Computed values

Formula & Symmetry & System & Functional & Remark & Result \\
\hline
triclinic Mg$_{2}$V$_{2}$O$_{7}$ & - & under uniaxial strain of +1.6% in the [100] direction, other dimensions fixed & PBEsol & - & lowest ω$_{opt}$(Γ) (< 0 if imaginary) 63.37 cm^-1; mean electronic dielectric constant ε$_{∞}$ 4.031; long-wavelength index of refraction (isotropic average) 2.008 \\
AlB5N6 & P3m1 & - & PET-OMAD-S (machine-learned potential) & - & mean atomic volume 6.6 Å3/atom \\
HfVWSi$_{6}$ & Fmm2 & - & PBEsol & without LO-TO splitting & ω$_{max}$(Γ) 404 cm^-1 \\
ScZrRh$_{2}$ & Fm$\bar{3}$m & - & r²SCAN & - & compression modulus 163 GPa \\
TaNbNi & Ima2 & - & SevenNet-0 (machine-learned potential) & without LO-TO splitting & ω$_{max}$(Γ) 294 cm^-1 \\
CuTiP$_{2}$ & P4/nmm & - & vdW-DF-cx & - & ΔE$_{f}$ -0.67 eV atom⁻¹ \\
CaCu2Ga3 & P6/mmm & - & HISS & - & calculated energy band gap 0.00 eV \\
TiIr2Au & P4/mmm & - & PBEsol & - & C13 213.8 GPa; C33 405.3 GPa; C44 173.3 GPa; direction-averaged Drude plasma frequency 4.532 eV; unscreened plasma energy in the basal plane 4.708 eV; Drude ħω_p (c-axis component) 4.156 eV \\